formula; symmetry; functional; density of states at the Fermi level with spin-orbit coupling [per eV per atom]
tetragonal Ca₂AgAu₃Sn₄; P-4m2, no. 115; r²SCAN; 0.36
orthorhombic Ca₄Ag₃Sn; Pmm2, no. 25; r²SCAN; 0.50
rhombohedral In₁₂SnBi₇; R-3, no. 148; r2SCAN+rVV10; 0.42
CaAuCdIn; Cmc21; r²SCAN; 0.38